DFT results

At the CCSD(T)//ωB97X-D3(BJ) level, the gas-phase ion-pair dissociation e⁻ + TeOF → TeO⁺ + F⁻ + e⁻ (remark: not checked against measurements) shows a minimum energy thermochemically required for the reaction at 0 K of 9.53 eV. At the r2SCAN-D4//ωB97X-D3(BJ) level, the electron-induced heterolysis VO(OH) → VO⁺ + OH⁻ in the gas phase (remark: not checked against measurements) shows a minimum energy thermochemically required for the reaction at 0 K of 10.24 eV. At the PBE0-D3(BJ)//ωB97X-D3(BJ) level, O⁺ fragment ion production via e⁻ + GeOCl → GeCl + O⁺ + 2e⁻ in the gas phase (remark: not checked against measurements) shows a minimum energy thermochemically required for the reaction at 0 K of 17.81 eV. According to CCSD(T)//ωB97X-D3(BJ), Cl⁺ fragment ion production via e⁻ + RuCl2 → RuCl + Cl⁺ + 2e⁻ in the gas phase (remark: not checked against measurements) has a minimum energy thermochemically required for the reaction at 0 K of 16.95 eV. According to B2GP-PLYP-D3(BJ)//ωB97X-D3(BJ), the gas-phase dissociative ionization e⁻ + InMe2(OiPr) → InMe(OiPr) + CH3⁺ + 2 e⁻ (remark: not checked against measurements) has a minimum energy thermochemically required for the reaction at 0 K of 12.33 eV. According to B2GP-PLYP-D3(BJ)//ωB97X-D3(BJ), the gas-phase ion-pair formation e⁻ + SeMe(vinyl) → Se(vinyl)⁻ + CH3⁺ + e⁻ (remark: not checked against measurements) has a minimum energy thermochemically required for the reaction at 0 K of 10.28 eV. According to PBE0-D3(BJ)//ωB97X-D3(BJ), the gas-phase ion-pair formation e⁻ + SbOCl3 → SbOCl2⁺ (rearranged) + Cl⁻ + e⁻ (remark: not checked against measurements) has a minimum energy thermochemically required for the reaction at 0 K of 8.39 eV. According to ωB97M-V//ωB97X-D3(BJ), the gas-phase dissociative ionization e⁻ + AlCl2(StBu) → AlCl(StBu)⁺ (rearranged) + Cl + 2 e⁻ (remark: not checked against measurements) has a minimum energy thermochemically required for the reaction at 0 K of 11.57 eV. At the r2SCAN-D4//ωB97X-D3(BJ) level, the gas-phase dissociative electron attachment e⁻ + ZnH(NHtBu) → ZnH⁻ + NHtBu (remark: not checked against measurements) shows a minimum energy thermochemically required for the reaction at 0 K of 2.43 eV. According to r2SCAN-D4//ωB97X-D3(BJ), the gas-phase dissociative electron attachment e⁻ + MoCl4(NEtMe) → MoCl4⁻ + NEtMe (remark: not checked against measurements) has a minimum energy thermochemically required for the reaction at 0 K of -0.72 eV. At the PBE0-D3(BJ)//ωB97X-D3(BJ) level, the gas-phase dissociative electron attachment e⁻ + NEt3 → CH3CH2N(CH2CH2)CH2CH3 + H⁻ (parent molecule: triethylamine) (remark: not checked against measurements) shows a minimum energy thermochemically required for the reaction at 0 K of 3.53 eV. According to PBE0-D3(BJ)//ωB97X-D3(BJ), the gas-phase electron-impact dissociative ionization YS + e⁻ → Y⁺ + S + 2e⁻ (remark: not checked against measurements; a ground state's spin is unsure) has a minimum energy thermochemically required for the reaction at 0 K of 11.72 eV. At the PBE0-D3(BJ)//ωB97X-D3(BJ) level, dissociative electron attachment to gas-phase OsO3F yielding F⁻ and OsO3 (remark: not checked against measurements) shows a minimum energy thermochemically required for the reaction at 0 K of -0.45 eV. At the CCSD(T)//ωB97X-D3(BJ) level, the gas-phase ion-pair formation e⁻ + HCOOH → HOCO⁺ + H⁻ + e⁻ (parent molecule: formic acid) (remark: not checked against measurements) shows a minimum energy thermochemically required for the reaction at 0 K of 11.53 eV. At the ωB97M-V//ωB97X-D3(BJ) level, dissociative ionization of gaseous HfCl(NH3) to HfCl⁺ + NH3 + 2e⁻ by electron impact (remark: not checked against measurements; spin-contaminated) shows a minimum energy thermochemically required for the reaction at 0 K of 8.05 eV. According to r2SCAN-D4//ωB97X-D3(BJ), the gas-phase dissociative electron attachment e⁻ + W(NtBu) → W⁻ + NtBu (remark: not checked against measurements) has a minimum energy thermochemically required for the reaction at 0 K of 4.19 eV.